DFT results

When the point defect Te$_\text{C}$ in 4H-silicon carbide (4H polytype, quasi-cubic (k) C site, charge +2, no free-carrier scattering, averaged over directions) is calculated with PBEsol (partly with r2SCAN force constants) + T-matrix and Boltzmann transport (remark: the same calculation in r2SCAN missed its lab check on dopants that give free carriers; the defect's scattering is probably a little low; from a small supercell, whose images affect the defect strongly), the lattice heat conductivity for 1 × 10¹⁷ defects per cubic centimetre at 300 K is 419 W m-1 K-1, the lattice component of the thermal conductivity at 300 K with 1 × 10¹⁸ defects per cm³ is 383 W m-1 K-1, the lattice thermal conductivity κ$_{l}$ (300 K, 1e19 defects/cm³) is 285 W m-1 K-1 and the κ$_{L}$ at 300 K with 1 × 10²⁰ defects/cm³ is 132 W m-1 K-1.